DFT results

DFT (r2SCAN) predicts that BaO9Sn3Sr2 in C2 has a D_calc of 6.63 g/cm^3.
DFT (r2SCAN) predicts that C2NiPu in Amm2 has a D_calc of 10.7 g/cm^3.
DFT (r2SCAN) gives BaCuZnSn2 in I-4m2 a D_calc of 6.75 g/cm^3.
DFT (r2SCAN) predicts that BiO2 in R3m has a D_calc of 9.52 g/cm^3.